PBEsol run on In2AlPSb2 (Cm) finished: transverse sound velocity vt of the polycrystalline aggregate = 2.321 km s⁻¹, elastic Debye temperature θD = 250.4 K
rev-vdW-DF2 run on Hf4TiSnS12 (P-1), isolated sheet, 1 layer finished: calculated smallest valence-to-conduction band gap at the same k-point = 0.457 eV
PET-OMAD-S (machine-learned potential) run on HfTiO4 (Pmc21) finished: V/N = 18.3 A^3/atom
HSE06@PBE run on zinc-blende CdS (F-43m), (110) surface, 12.6 Å film finished: electron affinity = 4.37 eV [expt.: CdS (P63mc): electron affinity 4.5 eV]